Computed values

monoclinic CoY$_{3}$Te (space group P2$_{1}$/m) by PBEsol → density of states within about 0.2 eV of the Fermi level 0.815 states/eV per atom
hexagonal Pd$_{2}$IrLa$_{3}$Mg$_{3}$ (space group P$\bar{6}$2m), (10$\bar{1}$0)-oriented surface, film thickness 6.5 Å by v2-sregTM → density of states within about 0.2 eV of the Fermi level 0.717 states/eV per atom
tetragonal In$_{4}$PtSc$_{5}$ (space group P4/mmm) by SG4 → density of states within about 0.2 eV of the Fermi level 0.861 states/eV per atom
orthorhombic NiS$_{2}$ (space group Pnnm), (1 0 0)-oriented surface, film thickness 9.0 Å by SOGGA → density of states within about 0.2 eV of the Fermi level 0.752 states/eV per atom
Ir3RhAl4 (space group I4/mmm) by SCAN+rVV10 → density of states within about 0.2 eV of the Fermi level 0.273 states/eV per atom
tetragonal AlAg (space group P4/mmm), (1 0 0)-oriented surface, film thickness 7.1 Å by r2SCAN+SOC (remark: doubtful) → density of states within about 0.2 eV of the Fermi level 0.335 states/eV per atom
orthorhombic InPd$_{3}$ (space group Pmmn), (1 0 0)-oriented surface, film thickness 4.6 Å by r²SCAN → density of states within about 0.2 eV of the Fermi level 0.538 states/eV per atom
monoclinic Cu$_{3}$Pd$_{2}$Y$_{2}$ (space group C2/m), (1 0 0)-oriented surface, film thickness 8.9 Å by r²SCAN → density of states within about 0.2 eV of the Fermi level 0.502 states/eV per atom
orthorhombic SnCuNb (space group Pnma), (0 1 0)-oriented surface, film thickness 5.8 Å by optB88-vdW → density of states within about 0.2 eV of the Fermi level 0.672 states/eV per atom
Co2PdAl3 (space group P4/mmm), (110) surface, 7.9 Å film by r2SCAN+rVV10 → density of states within about 0.2 eV of the Fermi level 0.323 states/eV per atom, spin polarisation near the Fermi level -15.07 %, largest spin moment on one atom 1.172 μB
NiHfAs2 (space group P4/nmm), (100) surface, 5.7 Å film by PBEsol → density of states within about 0.2 eV of the Fermi level 0.612 states/eV per atom
Mn4GaAl5 (space group C2/m) by r²SCAN → density of states within about 0.2 eV of the Fermi level 0.438 states/eV per atom, spin polarisation near the Fermi level -21.26 %, largest spin moment on one atom 3.112 μB
SnTiZr, (001) slab, thickness: approx. 8 Å, indexing: ordered cell, substitution: Ga for outermost Sn by WC → density of states within about 0.2 eV of the Fermi level 1.141 states/eV per atom, spin polarisation near the Fermi level -0.64 %, largest spin moment on one atom 0.728 μB
orthorhombic ZrGe (space group Pnma), (0 0 1)-oriented surface, film thickness 5.4 Å by PBEsol → density of states within about 0.2 eV of the Fermi level 0.599 states/eV per atom
orthorhombic Rh$_{2}$Ta (space group Pnma), (0 0 1)-oriented surface, film thickness 16.5 Å by r²SCAN → density of states within about 0.2 eV of the Fermi level 0.494 states/eV per atom
trigonal Ir$_{2}$CaO$_{6}$ (space group P$\bar{3}$1m) by LDA → density of states within about 0.2 eV of the Fermi level 0.875 states/eV per atom, spin polarisation near the Fermi level 51.16 %, largest spin moment on one atom 0.529 μB
monoclinic Y$_{6}$AsSe$_{5}$ (space group C2/m), (0 1 0)-oriented surface, film thickness 18.1 Å by PBEsol → density of states within about 0.2 eV of the Fermi level 0.462 states/eV per atom
tetragonal Ag$_{4}$CoSc$_{5}$ (space group P4/mmm), (1 1 0)-oriented surface, film thickness 9.2 Å by r²SCAN → density of states within about 0.2 eV of the Fermi level 0.846 states/eV per atom, spin polarisation near the Fermi level -3.40 %, largest spin moment on one atom 1.426 μB
monoclinic Nb$_{10}$C$_{7}$ (space group C2/m), (1 1 0)-oriented surface, film thickness 9.7 Å by PBEsol → density of states within about 0.2 eV of the Fermi level 0.597 states/eV per atom
CuInGa3 (space group P21/m), (010) surface, 3.9 Å film by HSE06 (remark: doubtful) → density of states within about 0.2 eV of the Fermi level 0.251 states/eV per atom
tetragonal ZnIr$_{3}$Fe$_{2}$ (space group P4/mmm) by HSE06 → density of states within about 0.2 eV of the Fermi level 0.443 states/eV per atom, spin polarisation near the Fermi level -9.04 %, largest spin moment on one atom 3.453 μB
rhombohedral WNb$_{2}$TaC$_{4}$ (space group R3m), (11$\bar{2}$0)-oriented surface, film thickness 7.8 Å by r2SCAN+SOC → density of states within about 0.2 eV of the Fermi level 0.407 states/eV per atom
tetragonal MoNb$_{2}$Zr (space group P4/mmm) by HSE03 → density of states within about 0.2 eV of the Fermi level 1.014 states/eV per atom, mean Fermi velocity 4.739 10⁵ m/s
trigonal Ni$_{2}$CoFe (space group P$\bar{3}$m1), (11$\bar{2}$0)-oriented surface, film thickness 4.9 Å by r²SCAN → density of states within about 0.2 eV of the Fermi level 0.950 states/eV per atom, spin polarisation near the Fermi level -67.25 %, largest spin moment on one atom 3.277 μB